Calculated properties

Li2Ti4O9 (lithium titanium oxide) (No. 165), (10-12) facet
functional: DFT-r2SCAN
surface energy per unit area: 1.18 J/m^2

Pt5PbSi (platinum lead silicide) (No. 123)
functional: DFT-r2SCAN
formation enthalpy: -0.42 eV per atom